Simulation summary

| Formula | Space group | System | Theory | Result |
|---|---|---|---|---|
| zinc-blende magnesium telluride | - | +0.8% uniaxial strain along [001] | r²SCAN | strain energy E_s 0.173 meV/atom; uniaxial normal stress (compression negative) 0.194 GPa |
| tetragonal SrCuSeF | P4/nmm, #129 | +2% uniaxial strain along [110] | WC | strain energy E_s 1.460 meV/atom; uniaxial normal stress (compression negative) 1.280 GPa |
| D022 VNi3 | - | +1.5% biaxial strain in the (001) plane, other dimensions held | PET-OMAD-S (machine-learned potential) | strain energy E_s 7.062 meV/atom; average in-plane stress (σ_xx + σ_yy)/2 (tensile > 0) 6.706 GPa |
| In7P2As2Sb3 | R3m | +2.4% uniaxial strain along [0001], other dimensions held | PET-OMat-S (machine-learned potential) | strain energy E_s 4.595 meV/atom; uniaxial normal stress (compression negative) 1.918 GPa |
| tetragonal SnSi6C | P-42m, #111 | +1.2% biaxial strain in the (001) plane | MS2 | strain energy E_s 3.121 meV/atom; average in-plane stress (σ_xx + σ_yy)/2 (tensile > 0) 2.264 GPa |
| cubic CuBC4N4 (copper(I) tetracyanoborate) | P-43m, #215 | -1.2% biaxial strain in the (111) plane | DFT-LDA | strain energy E_s 0.738 meV/atom; average in-plane stress (σ_xx + σ_yy)/2 (tensile > 0) -0.448 GPa |
| rock-salt CaO | Fm-3m | -1.6% biaxial strain in the (111) plane | GGA-PBEsol | strain energy E_s 5.472 meV/atom; average in-plane stress (σ_xx + σ_yy)/2 (tensile > 0) -4.138 GPa |
| magnesium metagermanate ilmenite | - | -3% biaxial strain in the (10-10) plane | MACE-MPA-0+D3(BJ) (machine-learned potential) | strain energy E_s 19.83 meV/atom; average in-plane stress (σ_xx + σ_yy)/2 (tensile > 0) -11.13 GPa |
| hafnon (hafnium silicate) | - | +2% biaxial strain in the (110) plane, other dimensions held | GGA-PBEsol | strain energy E_s 13.97 meV/atom; average in-plane stress (σ_xx + σ_yy)/2 (tensile > 0) 9.966 GPa |
| tetragonal Ba2TaSnO6 | P4/mmm, #123 | -0.75% uniaxial strain along [110] | MACE-MPA-0 (machine-learned potential) | strain energy E_s 0.494 meV/atom; uniaxial normal stress (compression negative) -1.407 GPa |
| trigonal MgCd3S4 | P3m1, #156 | +1.5% uniaxial strain along [0001] | SCAN+rVV10 | strain energy E_s 1.240 meV/atom; uniaxial normal stress (compression negative) 1.197 GPa |
| ZrCoAs | F-43m | +2.4% biaxial strain in the (001) plane, other dimensions held | r²SCAN | strain energy E_s 21.19 meV/atom; average in-plane stress (σ_xx + σ_yy)/2 (tensile > 0) 8.337 GPa |
| chalcopyrite cadmium tin arsenide | I-42d, #122 | -1.5% biaxial strain in the (100) plane | r²SCAN | strain energy E_s 2.926 meV/atom; average in-plane stress (σ_xx + σ_yy)/2 (tensile > 0) -1.116 GPa |
| Sr6S5Se | C2/m | +1.5% biaxial strain in the (001) plane | MACE-MPA-0 (machine-learned potential) | strain energy E_s 3.452 meV/atom; average in-plane stress (σ_xx + σ_yy)/2 (tensile > 0) 1.275 GPa |
| rhombohedral Ti2Se3 | R-3c, #167 | +0.5% biaxial strain in the (0001) plane | HSE | strain energy E_s 0.353 meV/atom; average in-plane stress (σ_xx + σ_yy)/2 (tensile > 0) 0.547 GPa |
| monoclinic In2GaAlP3Sb | Cm, #8 | +2% biaxial strain in the (001) plane | PET-OMAD-S (machine-learned potential) | strain energy E_s 5.066 meV/atom; average in-plane stress (σ_xx + σ_yy)/2 (tensile > 0) 1.625 GPa |
| Mg6SSe2Te3 | Pm | -2.4% biaxial strain in the (100) plane | DFT-LDA | strain energy E_s 6.287 meV/atom; average in-plane stress (σ_xx + σ_yy)/2 (tensile > 0) -1.465 GPa |
| Hf2GeS4Se2 | Cm | -0.5% uniaxial strain along [010] | rVV10 | strain energy E_s 0.208 meV/atom; uniaxial normal stress (compression negative) -0.560 GPa |
| orthorhombic Zr2Ta2SiGe | Imma, #74 | +2% biaxial strain in the (001) plane | PET-OMAD-S (machine-learned potential) | strain energy E_s 12.12 meV/atom; average in-plane stress (σ_xx + σ_yy)/2 (tensile > 0) 5.256 GPa |
| tetragonal Hf2Ti2O | P4/mmm, #123 | -1% uniaxial strain along [110] | PET-OMAD-S (machine-learned potential) | strain energy E_s 0.792 meV/atom; uniaxial normal stress (compression negative) -1.709 GPa |
| orthorhombic tridymite (SiO2) | C2221 | -0.5% biaxial strain in the (001) plane | PET-OMat-S (machine-learned potential) | strain energy E_s 0.186 meV/atom; average in-plane stress (σ_xx + σ_yy)/2 (tensile > 0) -0.374 GPa |
| ceria (CeO2) | Fm-3m | +1% biaxial strain in the (111) plane | PBEsol+D3(BJ) | strain energy E_s 2.058 meV/atom; average in-plane stress (σ_xx + σ_yy)/2 (tensile > 0) 2.589 GPa |
| rhombohedral Al5P3BiSb | R3m, #160 | +3.6% shear strain between [1-100] and [0001] | HSE | strain energy E_s 3.180 meV/atom; shear component of the stress tensor 1.155 GPa |
| hexagonal-diamond germanium | - | +4.5% shear strain between [0001] and [11-20] | DFT-LDA | strain energy E_s 5.697 meV/atom; shear component of the stress tensor 1.833 GPa |
| SrLa2S2F4 | I4/mmm | -1% biaxial strain in the (001) plane | r²SCAN | strain energy E_s 1.753 meV/atom; average in-plane stress (σ_xx + σ_yy)/2 (tensile > 0) -1.578 GPa |
| monoclinic CsRbK2Au2Sb2 | Pm, #6 | -0.5% biaxial strain in the (001) plane | PET-MAD-S 1.6 (machine-learned potential) | strain energy E_s 0.168 meV/atom; average in-plane stress (σ_xx + σ_yy)/2 (tensile > 0) -0.118 GPa |
| FeSi-type cobalt monosilicide | - | +2.4% uniaxial strain along [110], other dimensions held | DFT-LDA | strain energy E_s 7.521 meV/atom; uniaxial normal stress (compression negative) 9.407 GPa |
| cubic MgTiIrGa | F-43m, #216 | +2% uniaxial strain along [111], other dimensions held | SevenNet-l3i5 (machine-learned potential) | strain energy E_s 4.726 meV/atom; uniaxial normal stress (compression negative) 4.896 GPa |
| tetradymite-type Sb2SeTe2 | - | +6.75% shear strain between [1-100] and [0001] | sX-LDA | strain energy E_s 7.435 meV/atom; shear component of the stress tensor 0.925 GPa |
| chalcopyrite cadmium germanium arsenide | - | +3% uniaxial strain along [110] | r²SCAN | strain energy E_s 5.194 meV/atom; uniaxial normal stress (compression negative) 2.156 GPa |
| Al2BAs3 | P3m1 | -0.5% uniaxial strain along [0001] | N12 | strain energy E_s 0.286 meV/atom; uniaxial normal stress (compression negative) -0.906 GPa |
| monoclinic Cu2CdSiSeTe3 | Cm, #8 | -3% uniaxial strain along [100] | r2SCAN+SOC | strain energy E_s 5.044 meV/atom; uniaxial normal stress (compression negative) -2.032 GPa |